Computed values

r2SCAN run on potassium barium tantalum oxide (KBaTa2O6) (P4/mmm) finished: mass density = 7.96 g cm⁻³, decomposition energy (negative if stable) = 2 meV per atom, cohesion energy = 6.65 eV atom⁻¹, D(EF) = 0.18 per eV per atom
r2SCAN run on Cu2AgPS4 (I-4) finished: incompressibility = 77 GPa
linear response in r2SCAN run on nickel palladium germanide (NiPdGe2) (P2_1/m) finished: EPC constant λ = 0.35
Boltzmann equation in r2SCAN+U run on copper manganese oxide (CuMn2O4) (P4_332), temperature: 300 (remark: without scattering by spins) finished: mean phonon thermal conductivity κph at 300 K calculated using r2SCAN with a Hubbard U correction = 5.43 W/mK, smallest principal value of the lattice thermal conductivity tensor at 300 K from the Boltzmann transport equation with r²SCAN+U = 5.43 W/mK, lattice thermal conductivity anisotropy κ_max/κ_min at 300 K (r2SCAN+U, BTE) = 1.00
HSE06+D3 run on S (C2/c) finished: ΔEf = 0.03 eV atom⁻¹; vs measured: S (monoclinic, P21/c): formation enthalpy = 0.3 kJ/mol (298 K)
a fit to the RPA's screening (on r2SCAN's bands) run on potassium copper niobium selenide (KCu2NbSe4) (Ama2) finished: inverse screening radius = 1.21 Å⁻¹
r2SCAN run on iron germanide (Fe2Ge3) (R-3c), (01-12) face finished: surface formation energy = 0.94 J/m2
LDA against the same mixture relaxed again run on barium lanthanum oxide (BaLaO) (P4/nmm), compare: mixture finished: E(compound) − E(competing-phase mixture) in DFT-LDA = 98 meV per atom
r2SCAN+rVV10 run on InHf2C MAX phase (P6_3/mmc) finished: mean atomic volume = 17.4 A^3/atom
r2SCAN run on Ac3GeSe2 (Immm) finished: shear elastic modulus = 35 GPa, elastic modulus (E) = 87 GPa
r2SCAN+rVV10 run on Sc5AsTe5 (C2/m) finished: ΔEf = -1.45 eV atom⁻¹
r2SCAN+U run on MnNa2TeO6 (R3) finished: shear elastic modulus = 47 GPa, elastic modulus (E) = 121 GPa